We ran r2SCAN+rVV10, from the optical spectrum on SrHf2N3 (space group P-3m1) and found that its intraband plasma frequency is 4.89 eV.
We ran r2SCAN, for the best-conducting or the mean polarisation on cubic AcB6 (space group Pm-3m) and found that its lowest plasmon energy for the most conductive or the average polarisation is 1.99 eV.